Simulation summary

orthorhombic ordered Rb0.5Na0.5LiO [Pmn21, no. 31] was studied in PBEsol, where its theoretical density equals 2.720 g/cm^3, its mean nearest-neighbour distance equals 2.102 Å, its lattice parameter along the a axis equals 3.439 Å, its lattice parameter b equals 6.106 Å, its c lattice constant equals 8.975 Å and its average distance between Rb and its 18 nearest neighbours equals 3.213 Å. Within r²SCAN, hexagonal Zn7Ag [P-6m2, no. 187] is found to have a theoretical density of 8.108 g/cm^3, a mean nearest-neighbour distance of 2.709 Å, a lattice parameter along the a axis of 5.456 Å, a c lattice constant of 4.493 Å, an average distance between Zn and its 12 nearest neighbours of 2.735 Å and an average distance between Ag and its 12 nearest neighbours of 2.743 Å. Hf2Zr2Si4SeS3 [I4mm] was studied in PBE, where its theoretical density equals 6.576 g/cm^3, its mean nearest-neighbour distance equals 2.621 Å, its lattice parameter along the a axis equals 5.016 Å, its c lattice constant equals 16.60 Å, its average distance between S and its 5 nearest neighbours equals 2.745 Å and its average distance between Se and its 5 nearest neighbours equals 2.758 Å. Within PBEsol, cubic ordered LiTa0.5Nb0.5O3 [Fm-3m, no. 225] is found to have a theoretical density of 5.257 g/cm^3, a mean nearest-neighbour distance of 2.125 Å, a lattice parameter along the a axis of 7.856 Å and an average distance between Li and its 12 nearest neighbours of 2.777 Å. Within PBEsol, K4Br3Cl [Im-3m] is found to have a theoretical density of 3.072 g/cm^3, a mean nearest-neighbour distance of 3.358 Å, a lattice parameter along the a axis of 7.756 Å, an average distance between Cl and its 8 nearest neighbours of 3.358 Å and an average distance between Br and its 8 nearest neighbours of 3.358 Å. Within PBEsol, rhombohedral Cs2Rb2Au7Sn2 [R3m, no. 160] is found to have a theoretical density of 8.688 g/cm^3, a mean nearest-neighbour distance of 2.931 Å, a lattice parameter along the a axis of 6.836 Å, a c lattice constant of 29.09 Å, an average distance between Cs and its 17 nearest neighbours of 3.915 Å and an average distance between Rb and its 17 nearest neighbours of 3.913 Å. Within PBEsol, trigonal ordered Cd0.5Mg0.375Hg0.125S0.5Se0.5 [P3m1, no. 156] is found to have a theoretical density of 4.707 g/cm^3, a mean nearest-neighbour distance of 2.507 Å, a lattice parameter along the a axis of 8.361 Å, a c lattice constant of 6.801 Å, an average distance between Mg and its 4 nearest neighbours of 2.525 Å and an average distance between Hg and its 4 nearest neighbours of 2.620 Å. Within PBE, rhombohedral ordered AlAs0.6Sb0.4 [R3m, no. 160] is found to have a theoretical density of 3.841 g/cm^3, a mean nearest-neighbour distance of 2.523 Å, a lattice parameter along the a axis of 4.191 Å, a c lattice constant of 51.43 Å and an average distance between Al and its 4 nearest neighbours of 2.570 Å. monoclinic Nb4C4N [Cm, no. 8] was studied in PBEsol, where its theoretical density equals 6.830 g/cm^3, its mean nearest-neighbour distance equals 2.137 Å, its lattice parameter along the a axis equals 9.843 Å, its lattice parameter b equals 4.345 Å, its c lattice constant equals 6.963 Å and its angle between the a and c axes of the conventional cell equals 134.9 deg. Within PBE, monoclinic ZrSi2N4 [Cc, no. 9] is found to have a theoretical density of 4.393 g/cm^3, a mean nearest-neighbour distance of 1.772 Å, a lattice parameter along the a axis of 6.266 Å, a lattice parameter b of 9.735 Å, a c lattice constant of 5.745 Å and an angle between the a and c axes of the conventional cell of 118.6 deg. Within r²SCAN, cubic ordered Zn0.75Cd0.25Se [P-43m, no. 215] is found to have a theoretical density of 5.360 g/cm^3, a mean nearest-neighbour distance of 2.487 Å, a lattice parameter along the a axis of 5.784 Å and an average distance between Se and its 4 nearest neighbours of 2.506 Å. Within r²SCAN, KP2 [Fd-3m] is found to have a theoretical density of 2.777 g/cm^3, a mean nearest-neighbour distance of 2.934 Å, a lattice parameter along the a axis of 7.848 Å and an average distance between P and its 6 nearest neighbours of 2.775 Å. orthorhombic Al6As2PSb3 [Pmm2, no. 25] was studied in PBEsol, where its theoretical density equals 3.847 g/cm^3, its mean nearest-neighbour distance equals 2.498 Å, its lattice parameter along the a axis equals 4.163 Å, its lattice parameter b equals 12.58 Å, its c lattice constant equals 5.837 Å and its average distance between As and its 4 nearest neighbours equals 2.491 Å. Within PBE, monoclinic CdPbSnS3 [Pm, no. 6] is found to have a theoretical density of 5.835 g/cm^3, a mean nearest-neighbour distance of 2.697 Å, a lattice parameter along the a axis of 7.147 Å, a lattice parameter b of 4.089 Å, a c lattice constant of 10.41 Å and an angle between the a and c axes of the conventional cell of 91.55 deg. Within PBE, Ti2SnSiO8 [I-4m2] is found to have a theoretical density of 4.614 g/cm^3, a mean nearest-neighbour distance of 1.824 Å, a lattice parameter along the a axis of 6.433 Å, a c lattice constant of 6.444 Å and an average distance between Ti and its 4 nearest neighbours of 1.988 Å. La3Au4Sn4 [Immm] was studied in PBEsol, where its theoretical density equals 10.47 g/cm^3, its mean nearest-neighbour distance equals 2.896 Å, its lattice parameter along the a axis equals 4.688 Å, its lattice parameter b equals 7.263 Å, its c lattice constant equals 15.65 Å and its average distance between Au and its 5 nearest neighbours equals 2.827 Å.